[r²SCAN] Sr2PF [Pmmn]: total magnetic moment per atom = 0.00 μB/atom
[r²SCAN] Sc4CoGe8 [Pmm2]: total magnetic moment per atom = 0.00 μB/atom
[HSE06+D3] C14H12N4S2F2 [P-1]: total magnetic moment per atom = 0.00 μB/atom
[r²SCAN] EuIr2Si2 [I4/mmm] (remark: the magnetic order is undecided): total magnetic moment per atom = 0.00 μB/atom